First-principles data

| formula | symmetry | experiment | theory | remark | calculated band gap [eV] |
|---|---|---|---|---|---|
| C12H14N4O4 | P-1 | - | DFT-HSE06 | - | 2.52 |
| C12H16O2 | P21/c, monoclinic | - | DFT-HSE06 | - | 5.06 |
| Co2Ni8Pt | C2/m, monoclinic | - | DFT-HSE06 | - | 0.00 |
| Cs2NaFeF6 | Fm-3m, cubic | - | DFT-HSE06 | - | 5.31 |
| CuRh5S8 | F-43m, cubic | - | DFT-HSE06 | - | 0.00 |
| MoRu3 | P63/mmc, hexagonal | - | DFT-HSE06 | - | 0.00 |
| AmIBr | Pnma, orthorhombic | - | r2SCAN+rVV10 | - | 0.92 |
| ScZrGa3 | Cmcm | - | DFT-r2SCAN | - | 0.00 |
| Sr3Ga2NbO9 | P-3m1, trigonal | - | DFT-HSE06 | - | 0.00 |
| ScPdCuSi2 | I-4m2, tetragonal | - | DFT-r2SCAN | - | 0.00 |
| SrTiH5 | Pnma, orthorhombic | - | DFT-r2SCAN | - | 0.67 |
| C10H22Cl4Cu2N2 | P21/c, monoclinic | - | DFT-HSE06 | - | 4.53 |
| (NH4)2Nd2(CO3)(C2O4)3·2H2O | P-1, triclinic | - | DFT-HSE06 | 4f levels left out | 4.92 |
| RbY3F10 | Fm-3m, cubic | - | DFT-HSE06 | - | 9.31 |
| L10 PdPt | - | - | DFT-HSE06 | - | 0.00 |
| In6Se7 | P21/m, monoclinic | band gap = 0.34 eV (monoclinic, In6Te7 type, indirect) | DFT-HSE06 | - | 0.31 |